Computed values

| Compound | Case | Theory | Remark | Result |
|---|---|---|---|---|
| the gas-phase dissociative ionization e⁻ + RuCl2Br2 → RuCl2Br + Br⁺ + 2 e⁻ | - | B2GP-PLYP-D3(BJ)//ωB97X-D3(BJ) | not checked against measurements | minimum energy thermochemically required for the reaction at 0 K 13.93 eV |
| amorphous Ta₂O₅ film surface with an areal OH density of 4.7/nm² | reaction [C2H3O2]* + Ru(tmm)(CO)3 → [C2H3O2]Ru(tmm)(CO)2* + CO (Ru(tmm)(CO)3 = tricarbonyl(trimethylenemethane)ruthenium) at a full inhibitor layer of acetic acid (bound by AcOH + OH* → C2H3O2* + H2O; 3.9 per nm²), less one molecule per cell,, 1.27 nm² cell | HSE06-D3(BJ)//r2SCAN+rVV10 | not checked against measurements; one patch of a glass that a learned potential made; the slab has a lower form | ΔE, separated reactants → adsorbed products 0.11 eV; ΔE_rxn (separated reactants → separated products) 0.37 eV |
| amorphous InZnO_x (In/Zn = 1/1) | 13 O atoms (those within 4 Å of the defect) at an O vacancy holding one H (charge +1; as H on metal; the missing O was bonded to 4 In; nearest metals In at 2.1 Å, In at 2.2 Å, In at 2.8 Å, Zn at 3.2 Å and In at 3.2 Å) | r2SCAN meta-GGA | not checked against measurements; a learned potential made the glass; includes a lasting rearrangement of the glass; without the cell's charged background, about 0.2 eV higher per unit of positive charge | average initial-state O 1s core-level binding energy shift relative to the same atoms in the defect-free structure -0.03 eV |
| the gas-phase dissociative ionization e⁻ + SnH3(CF3) → SnH3⁺ + CF3 + 2 e⁻ | - | r2SCAN-D4//ωB97X-D3(BJ) | not checked against measurements | minimum energy thermochemically required for the reaction at 0 K 10.34 eV |
| Ti in place of one Rh atom 1.8 Å below the Rh(100) surface | - | rev-vdW-DF2 | this method missed its lab check on pure metals | Ti_Rh defect formation energy with chemical potentials from solid Ti and solid Rh -2.68 eV; energy change on moving the impurity to this site from an equivalent site 3.7 Å below the surface -0.45 eV |
| diamond (carbon) | point defect Siᵢ | r2SCAN meta-GGA | this charge state isn't settled | d_min(Si–C), q = 0 1.67 angstrom |
| isolated slab with 8 metal-atom layers built from bulk ferroelectric Pca21 ZrO₂ in the (101) orientation | polar axis c, with 1 × (Cl⁻ added on the positive face and H⁺ added on the negative face) per 37 Å² cell | HSE06 on r2SCAN+rVV10 geometries | not checked against measurements; sensitive to the arrangement of H; the k-mesh can miss a band edge | ionisation energy of the positively polarised face 7.90 eV; ionisation energy at the polarisation's negative face 6.67 eV; P+ surface electron affinity 2.86 eV; electron affinity of the negative polar surface 1.63 eV; calculated band gap E_g (counting any surface states) 5.04 eV |
| one H2 molecule on free-standing monolayer 1H-MoS2 with one S vacancy in the upper face | - | rev-vdW-DF2 on r2SCAN+rVV10 geometries | r2SCAN+rVV10 missed its lab check on the few such cases measured; the molecule can also react with the sheet | adsorption energy (in its physisorption well on the upper side, negative if bound) -0.070 eV |
| Σ77 (645)[11-2] symmetric tilt grain boundary in diamond-cubic Si | - | r2SCAN meta-GGA | may depend on the cell's size | shortest distance between two silicon atoms 2.26 angstrom |
| bare (101̄0) face of hexagonal wurtzite ZnO | reaction Zn(tfac)2* + 2 H* (on O) → Zn vacancy holding 2 H + Zn(tfac)2(g) (tfac = trifluoroacetylacetonate) at a top Zn atom (originally bonded to 3 O), 1.34 nm² cell | ωB97M-V//r2SCAN+rVV10 | not checked against measurements; a state may be metastable; crowded by its periodic images | energy cost of releasing the etch product from the surface into the gas phase 3.32 eV |
| gaseous CoCp(N2) | name: (cyclopentadienyl)(dinitrogen)cobalt | binary-encounter-Bethe (BEB) theory on Hartree-Fock orbitals with an ωB97M-V threshold | not checked against measurements; Hartree-Fock's electronic state may differ from DFT's | 50 eV total electron ionisation (EI) cross-section 15.2 Å²; 70 eV total electron ionisation (EI) cross-section 16.5 Å²; 100 eV total electron ionisation (EI) cross-section 16.6 Å²; 200 eV total electron ionisation (EI) cross-section 14.0 Å²; 500 eV total electron ionisation (EI) cross-section 8.70 Å²; 1000 eV total electron ionisation (EI) cross-section 5.43 Å² |
| gas-phase reaction Ir(MeCp)(CO)2 + H2 → IrH(CO)2 + MeCpH | - | transition-state theory on ωB97M-V//PBE0-D3(BJ) | not checked against measurements; the saddle lies below the separated products; oxidative addition wasn't searched | log10 of the pseudo-first-order rate constant in s⁻¹ at 100 Pa of co-reactant and 200 °C -14.5; log10 of the pseudo-first-order rate constant in s⁻¹ at 100 Pa of co-reactant and 300 °C -11.3; log10 of the pseudo-first-order rate constant in s⁻¹ at 100 Pa of co-reactant and 400 °C -9.1 |